Q: What does optB88-vdW//r2SCAN+rVV10 give for the reaction Ru(tmm)(CO)3 → C7H5O3Ru* + H* (by C-H scission; Ru(tmm)(CO)3 = tricarbonyl(trimethylenemethane)ruthenium) at a full inhibitor layer of aniline (bound by aniline → C6H6N* + ½ H2; 3.0 per nm²), less one molecule per cell, on Rh(111) (clean surface) (0.99 nm² supercell) (remark: not checked against measurements; its electronic state is in doubt; r2SCAN+rVV10's magnetism here may be an artefact)?
A: The TS energy relative to separated reactants is 0.03 eV, the Ea from the adsorbed state is 0.89 eV, the ETS(inhibited) − ETS(uninhibited), each at its best site is 2.68 eV and the ΔE_rxn (separated reactants → adsorbed products) is -0.55 eV.

Q: What does optB88-vdW//r2SCAN+rVV10 give for the reaction Mo(cht)(CO)3 → C10H7MoO3* + H* (by C-H scission, on the surface's metal atoms; Mo(cht)(CO)3 = tricarbonyl(cycloheptatriene)molybdenum) at a full inhibitor layer of ethanol (bound by EtOH → C2H5O* + ½ H2; 6.7 per nm²) on bare TiN(100) slab (1.78 nm² supercell) (remark: not checked against measurements; from a constrained structure, not a true saddle; other bonds change too)?
A: The TS energy relative to separated reactants is 2.77 eV and the ETS(inhibited) − ETS(uninhibited), each at its best site is 3.23 eV.

Q: What does transition-state theory on HSE06-D3(BJ)//r2SCAN+rVV10 give for tris(cyclopentadienyl)lanthanum adsorbed on a full inhibitor layer of aniline (bound by aniline + OH* → C6H6N* + H2O; 4.2 per nm²), less one molecule per cell, on amorphous HfO2 surface bearing 6.7 OH groups per nm² (10 Pa gas pressure, 1.19 nm² cell) (remark: not checked against measurements; one patch of a glass that a learned potential made; with estimated vibrations)?
A: The base-10 logarithm of the equilibrium fractional coverage of the intact adsorbate at 250 °C, without reactions is -5.1.

Q: What does transition-state theory on optB88-vdW//r2SCAN+rVV10 give for the reaction [C6H17N2Si]* + CoCp2 → C5H5* + [C6H17N2Si]Co(C5H5)* (CoCp2 = bis(cyclopentadienyl)cobalt) at a full inhibitor layer of bis(dimethylamino)dimethylsilane (bound by SiMe2(NMe2)2 → SiC6H17N2* + ½ H2; 1.9 per nm²) on Ru(0001) (clean surface) (10 Pa gas pressure, 1.57 nm² cell) (remark: not checked against measurements; from a constrained structure, not a true saddle; with estimated vibrations)?
A: The log10 of the forward rate constant from the adsorbed state (s⁻¹) at 250 °C is -13.9.

Task: estimate the transition-state theory on HSE06-D3(BJ)//r2SCAN+rVV10 result for bis(1-dimethylamino-2-propoxo)copper adsorbed on a full inhibitor layer of (dimethylamino)trimethylsilane (bound by SiMe3(NMe2) + H* → SiC3H9* + C2H7N; 2.8 per nm²) on amorphous SiO2 surface bearing 4.1 OH groups per nm² (10 Pa gas pressure, 1.45 nm² cell) (remark: not checked against measurements; crowded by its periodic images; one patch of a glass that a learned potential made; the slab has a lower form; with estimated vibrations).
Answer: base-10 logarithm of the equilibrium fractional coverage of the intact adsorbate at 250 °C, without reactions -8.7

Task: estimate the transition-state theory on r2SCAN+rVV10 result for the reaction Ru(tmm)(CO)3 → Ru(tmm)(CO)2* + CO* (Ru(tmm)(CO)3 = tricarbonyl(trimethylenemethane)ruthenium) at a full inhibitor layer of 1,3-diisopropylimidazol-2-ylidene (bound by IiPr → IiPr*; 1.3 per nm²), less one molecule per cell, on Cu(111) (clean surface) (10 Pa gas pressure, 1.48 nm² cell) (remark: not checked against measurements; the product can fall back, so it assumes a further step that takes 1 s; with estimated vibrations).
Answer: log₁₀ of the net reaction rate per surface site (s⁻¹) at 150 °C, side reactions ignored 4.2, log₁₀ of the net reaction rate per surface site (s⁻¹) at 250 °C, side reactions ignored 3.5 and log₁₀ of the net reaction rate per surface site (s⁻¹) at 350 °C, side reactions ignored 0.9

Task: estimate the transition-state theory on rev-vdW-DF2//r2SCAN+rVV10 result for the reaction Zr(NMe2)4 → C8H23N4Zr* + H* (by C-H scission; Zr(NMe2)4 = tetrakis(dimethylamido)zirconium) at a full inhibitor layer of aniline (bound by aniline → C6H6N* + ½ H2; 2.7 per nm²), less one molecule per cell, on W(110) (clean surface) (10 Pa gas pressure, 1.48 nm² cell) (remark: not checked against measurements; assumes that the H is carried off; its electronic state is in doubt; with estimated vibrations).
Answer: log₁₀ of the net reaction rate per surface site (s⁻¹) at 150 °C, side reactions ignored -3.1, log₁₀ of the net reaction rate per surface site (s⁻¹) at 250 °C, side reactions ignored -3.9 and log₁₀ of the net reaction rate per surface site (s⁻¹) at 350 °C, side reactions ignored -4.4

Q: What does HSE06-D3(BJ)//r2SCAN+rVV10 give for the reaction Ge-H* + Ru(tmm)(CO)3 → Ge-Ru(CO)3(tmm·H)* (Ru(tmm)(CO)3 = tricarbonyl(trimethylenemethane)ruthenium) on Si0.5Ge0.5(100)-(2×1):H (1 H per dimer atom) (1.22 nm² supercell) (remark: r2SCAN+rVV10 missed its lab check on barriers; a higher saddle may lie on the way; an unconfirmed saddle; one random arrangement of the alloy)?
A: The Ea from the adsorbed state is 1.60 eV and the TS energy relative to separated reactants is 1.06 eV.

Task: estimate the r2SCAN+rVV10 result for the reaction Ru(cymene)(chd) → C16H21Ru* + H* (by C-H scission; Ru(cymene)(chd) = (1,3-cyclohexadiene)(p-cymene)ruthenium) on Mo(110) (clean surface) (1.12 nm² supercell) (remark: crowded by its periodic images).
Answer: net Bader charge of the reacting Mo atom at the TS 0.36 e, net Bader charge of the reacting C atom at the TS -0.04 e and net Bader charge of the reacting H atom at the TS -0.29 e

Task: estimate the transition-state theory on optB88-vdW//r2SCAN+rVV10 (no better than guessing on published processes) result for the initial uptake of (2,4-dimethylpentadienyl)(ethylcyclopentadienyl)ruthenium with no inhibitor on clean platinum (111) versus OH-terminated amorphous SiO2 (4.1 OH/nm²) (under 10 Pa of precursor) (remark: r2SCAN+rVV10 missed its lab check on sticking probabilities; first steps on ideal surfaces, not a film's selectivity; one patch of a glass that a learned potential made; the slab has a lower form; this approach missed its lab check on selectivity; uptake on Pt(111) may be too high; uptake on SiO2 is rough).
Answer: log10 of the uptake selectivity for Pt(111) over SiO2 (ratio of rates) at 250 °C 4.3 and log10 of the uptake selectivity for Pt(111) over SiO2 (ratio of rates) at 350 °C 3.4

Task: estimate the transition-state theory on r2SCAN+rVV10 result for the reaction CoCp2 → Co(C5H5)* + C5H5* (CoCp2 = bis(cyclopentadienyl)cobalt) at a full inhibitor layer of aniline (bound by aniline → C6H6N* + ½ H2; 2.0 per nm²), less one molecule per cell, on Co(0001) (clean surface) (10 Pa gas pressure, 1.47 nm² cell) (remark: not checked against measurements; from a constrained structure, not a true saddle; the top may be a constrained point on the way into the layer; with estimated vibrations).
Answer: log₁₀ of the net reaction rate per surface site (s⁻¹) at 150 °C, side reactions ignored 3.7, log₁₀ of the net reaction rate per surface site (s⁻¹) at 250 °C, side reactions ignored 2.9 and log₁₀ of the net reaction rate per surface site (s⁻¹) at 350 °C, side reactions ignored 2.4

Q: What does r2SCAN+rVV10 give for tricarbonyl(trimethylenemethane)ruthenium adsorbed on a full inhibitor layer of aniline (bound by aniline → C6H6N* + H*; 2.7 per nm²), less one molecule per cell, on clean, unfunctionalized surface of amorphous Al2O3 (1.11 nm² supercell) (remark: one patch of a glass that a learned potential made)?
A: The shortest O–Al distance between the molecule and the surface (O in the molecule, Al in the surface) is 2.42 Å, the vertical distance of the precursor's Ru above the undisturbed layer's highest heavy atom is -1.2 Å and the net QTAIM (Bader) charge of the adsorbed species is -0.04 e.